First-principles data

## orthorhombic ZnSn3O4 [Pmm2]
MACE-MPA-0 (machine-learned potential) results
remark: doubtful: it includes the strain energy of another functional's geometry
E_form: -1.31 eV per atom